* α-quartz germanium(IV) oxide, Gd substitutional on Ge: hybrid DFT (HSE06) (remark: the host's gap may be too narrow; not checked against measurements; 4f levels left out) transition level above valence band (+2/+1) 1.78 eV, transition level below conduction band (+2/+1) 3.81 eV, transition level above valence band (+1/-1) 2.00 eV, transition level below conduction band (+1/-1) 3.59 eV
* α-aluminum(III) oxide (R-3c), pair made of a Zn substitutional on Al and an Y substitutional on Al, charge -1, atom: Y with 6 O at 2.04 to 2.33 Å, part of the defect: DFT (r2SCAN) Bader charge of Y (ground state) 2.18 e
* W(110) (clean surface), F atom (bonded to 2 W of the surface; one of 2 alike) of the adsorbed product of the step WF5* → WF4* + F* (earlier: WF6 dissociates at its bond to F), areal coverage of 0.88 per square nanometer: r2SCAN on r2SCAN+rVV10 geometries (remark: the product may have lower forms) Bader charge of F (ground state) -0.71 e, Bader charge of F (with the core hole, counting its charge) -0.05 e, adsorbate's gain of Bader electrons with the core hole (which overstates the charge transfer) 0.42
* Ge(OH)3-OSiH3 + F⁻(aq) (Ge–O cleavage, SiGe oxide cluster model), 6 extra explicit H2O, [etchant] = 1 M, associative pathway: B3LYP-D4/C-PCM (remark: this method missed its lab check) Gibbs energy rise at 25 °C (between the two points that set ωB97M-V's barrier) 47.8 kJ/mol
* bilayer of GaSe-type Ga2SSe (S-Ga-Ga-Se from the bottom) on GaS sliding from AbbA BccB to AbbA CaaC stacking, stacking order: bottom → top, anions: uppercase, in-plane lattices: strained to match: r2SCAN+rVV10 (remark: not checked against measurements) lattice constant 3.618 Å, biaxial strain of the GaS layer 1.18 %, biaxial strain of the GaSe-type Ga2SSe (S-Ga-Ga-Se from the bottom) layer -1.25 %, magnitude of the electrostatic potential step across a lone GaSe-type Ga2SSe layer on this lattice 0.214 V, change in the electrostatic potential step (vacuum above minus below) 14.8 mV, switchable 2D polarization (half the magnitude of the change in the vertical dipole per area) 0.065 pC/m
* initially bare m-ZrO2(-111) after adsorption of 1.5 HCl/nm², A = 1.33 nm² per surface cell: HSE06//r2SCAN+rVV10 shift of the vacuum level from the unmodified surface (against the potential deep in the slab) 0.17 eV
* amorphous In-Ga-Zn-O (In:Ga:Zn = 4:1:1), H atom (neighbours Ga at 1.64 Å (which has 3 O), In at 1.98 Å (5 O); nearest O at 2.52 and 2.55 Å) at interstitial H (charge -1; as H on metal; nearest metals Ga at 1.6 Å, In at 2.0 Å, In at 3.1 Å, In at 3.3 Å and In at 3.4 Å): DFT (r2SCAN) (remark: such values missed their lab check, which had only other elements; a learned potential made the glass; usually not the lowest form at this charge; includes a lasting rearrangement of the glass) quadrupole coupling C_Q of ²H 0.077 MHz, field-gradient asymmetry η 0.12
* pristine GaAs (110) facet, Ti atom (bonded to 4 Cl, and to As of the surface) of intact adsorbed TiCl4, areal coverage of 0.74 per square nanometer: PBEsol ΔSCF on r2SCAN+rVV10 geometries (remark: not checked against measurements; less sure, as electrons probably drifted into a level that the hole pulls down; less sure for a transition metal in a compound) core-level Ti 2p3/2 binding-energy shift (relative to Ti bonded to 4 Cl in gaseous TiCl4) -3.74 eV